Calculated properties

the reaction Ru(Me-amd)2(CO)* → Ru(Me-amd)(CO)* + Me-amd* on Ru(0001) (Me-amd: N,N'-dimethylacetamidinate) was studied in harmonic transition-state theory on RPBE//rev-vdW-DF2, where its log10 of the forward rate constant in s⁻¹ (200 °C) equals 13.0, its log10 of the forward rate constant in s⁻¹ (300 °C) equals 13.1, its log10 of the forward rate constant in s⁻¹ (400 °C) equals 13.1 and its log10 of the backward rate constant in s⁻¹ (300 °C, per site at unit coverages) equals 1.2.
Within harmonic transition-state theory on r²SCAN+rVV10//rev-vdW-DF2, the reaction Rh(acac)3* → Rh(acac)2* + acac* on Si-terminated MnP-type RhSi(011) (axes b < a < c) precovered with 2.5 N(CH3)2 per nm² (1.58 nm² cell, acac: acetylacetonate) (remark: the same calculation in rev-vdW-DF2 missed its lab check on clean surfaces' barriers; a lower path may have been missed; may be too fast, as any rise to the separated fragments isn't counted) is found to have a log10 of the forward rate constant in s⁻¹ (200 °C) of 1.6, a log10 of the forward rate constant in s⁻¹ (300 °C) of 3.1 and a log10 of the forward rate constant in s⁻¹ (400 °C) of 4.2.
Within harmonic transition-state theory on r²SCAN+rVV10//rev-vdW-DF2, the reaction Mo(PhEt)2* + O* → Mo(cyclo[C(CHCH3)CHCHCHCHCH])(PhEt)* + OH* on Mo(110) (PhEt: ethylbenzene) (remark: the same calculation in rev-vdW-DF2 missed its lab check on barriers) is found to have a log10 of the forward rate constant in s⁻¹ (200 °C, per site at unit coverages) of -0.5, a log10 of the forward rate constant in s⁻¹ (300 °C, per site at unit coverages) of 1.9, a log10 of the forward rate constant in s⁻¹ (400 °C, per site at unit coverages) of 3.6 and a log10 of the backward rate constant in s⁻¹ (300 °C, per site at unit coverages) of -22.2.
Within harmonic transition-state theory on optB88-vdW//rev-vdW-DF2, the reaction cyclo[CH2CH2CH2CH2CH2]* → cyclo[CH2CH2CH2CH2CH]* + H* on Al-terminated Al3Ti(110) (remark: the same calculation in rev-vdW-DF2 missed its lab check on barriers) is found to have a log10 of the forward rate constant in s⁻¹ (200 °C) of -3.0, a log10 of the forward rate constant in s⁻¹ (300 °C) of -0.4, a log10 of the forward rate constant in s⁻¹ (400 °C) of 1.4, a log10 of the backward rate constant in s⁻¹ (300 °C, per site at unit coverages) of 4.3 and a log10 of the reaction probability per collision from the gas (300 °C) of -12.2.